First-principles data

Formula & Space group & Case & Functional & Result \\
\hline
VAsBr & - & 2D sheet & LDA & density of electronic states g(E) within roughly 0.2 eV on either side of the Fermi level 0.971 states/eV per atom; electron spin polarization in an energy window around E$_{F}$ 89.98 %; maximum spin magnetic moment on a single atom 0.864 Bohr magnetons \\
Zr4HgGeC2 & P-6m2 & - & PW91 & density of electronic states g(E) within roughly 0.2 eV on either side of the Fermi level 0.472 states/eV per atom \\
Ti$_{4}$Al$_{2}$CN & No. 164 & -3.6% equibiaxial strain in (10$\bar{1}$0), other strain components zero & GGA-PBEsol & density of electronic states g(E) within roughly 0.2 eV on either side of the Fermi level 0.426 states/eV per atom; average in-plane stress (tensile positive) -16.49 GPa \\
AgCd & P-6m2 & - & GGA-PBEsol & density of electronic states g(E) within roughly 0.2 eV on either side of the Fermi level 0.295 states/eV per atom; mean magnitude of the group velocity on the Fermi surface 12.70 10⁵ m/s \\
Ba$_{2}$TiTaO$_{6}$ & No. 123 & - & LDA & density of electronic states g(E) within roughly 0.2 eV on either side of the Fermi level 0.227 states/eV per atom \\
ZrRuBi & No. 189 & at 2 gigapascals & GGA-PBE & density of electronic states g(E) within roughly 0.2 eV on either side of the Fermi level 0.652 states/eV per atom \\
HfZr$_{2}$CN$_{2}$ & No. 156 & under biaxial strain of -3% in the (11$\bar{2}$0) plane & PBE+rVV10L & density of electronic states g(E) within roughly 0.2 eV on either side of the Fermi level 0.275 states/eV per atom \\
Hf$_{2}$Ni & No. 140 & - & GGA-PBEsol & density of electronic states g(E) within roughly 0.2 eV on either side of the Fermi level 0.952 states/eV per atom; direction-averaged Drude plasma frequency 2.309 eV; intraband plasma energy for polarisation parallel to the basal plane 2.275 eV; ⟨ρλ⟩ (orientational average) 20.04 10⁻¹⁶ Ω m²; resistivity–mean free path product in the basal plane 20.60 10⁻¹⁶ Ω m²; ρ$_{0λ}$ along c 19.00 10⁻¹⁶ Ω m² \\
MoReS$_{2}$Te$_{2}$ & No. 187 & - & LDA & density of electronic states g(E) within roughly 0.2 eV on either side of the Fermi level 0.422 states/eV per atom \\
MnVC$_{2}$ & No. 187 & -3% uniaxial deformation along [0001] & LDA & density of electronic states g(E) within roughly 0.2 eV on either side of the Fermi level 0.449 states/eV per atom; mean magnitude of the group velocity on the Fermi surface 2.386 10⁵ m/s; strain-induced change in total energy 17.75 meV/atom; uniaxial normal stress (compression negative) -22.41 GPa \\
rock-salt tantalum carbide & No. 225 & - & GGA-PBE & density of electronic states g(E) within roughly 0.2 eV on either side of the Fermi level 0.323 states/eV per atom; mean magnitude of the group velocity on the Fermi surface 9.422 10⁵ m/s \\
D022 Pd$_{3}$Ta & No. 139 & - & GGA-PBEsol & density of electronic states g(E) within roughly 0.2 eV on either side of the Fermi level 0.355 states/eV per atom; mean magnitude of the group velocity on the Fermi surface 5.336 10⁵ m/s; VRH shear modulus G 100.1 GPa; isotropic Young's modulus in the Voigt–Reuss–Hill (VRH) scheme 263.7 GPa; elastic stiffness coefficient c$_{11}$ 322.4 GPa; elastic stiffness coefficient c$_{12}$ 214.4 GPa \\